Calculated properties

We ran SOGGA11 on lead at the aluminum position (PbAl) in tetragonal Al1 Cu3 Y2 Zn4 (space group P-4m2) (1 out of 4) (remark: doubtful: it includes the strain energy of another functional's geometry) and found that its substitution energy is 0.4 eV.
We ran r2SCAN on triclinic Hg2 Se2 Te1 Zn1 (space group P1) and found that its volume is 29 Å³/atom.
When a neutral Ag-on-Co antisite (site 1 of 3) in Nb2Co3Ag (space group Ama2) (36-atom cell, from the pure elements) is calculated with PET-OMat-S (machine-learned potential), the formation energy is 1.2 eV.
When tetragonal Au4 Pt1 Sc5 (101) (space group P4/mmm) (9.9 Å thick) is calculated with HSE06, the work function is 3.6 eV.